diamond cubic Si (space group No. 227), complex formed by a substitutional zinc atom and fluorine in an interstitial position (Zn_Si–F_i), charge 0, spin 1/2, about Cs symmetry, nucleus: Si with 4 Si at 2.35 to 2.36 Å, 6.09 Å from the atom with the most spin, mean of 2 alike by hybrid DFT (HSE06) (remark: the isotropic part lacks core polarization) -> weakest principal silicon-29 hyperfine coupling -5.82 MHz, median-magnitude eigenvalue of A(²⁹Si) -6.21 MHz, ²⁹Si A-tensor eigenvalue of greatest magnitude -16.1 MHz
4H-SiC (space group P63mc), Cr on Si's site, 4H polytype, charge -2, spin 2, on the quasi-cubic site of Si, about C3v symmetry, nucleus: Si with 4 C at 1.83 to 1.91 Å, 3.07 Å from the atom with the most spin, mean of 3 alike by hybrid DFT (HSE06) (remark: the isotropic part lacks core polarization) -> weakest principal silicon-29 hyperfine coupling -5.02 MHz, median-magnitude eigenvalue of A(²⁹Si) -5.10 MHz, ²⁹Si A-tensor eigenvalue of greatest magnitude -7.14 MHz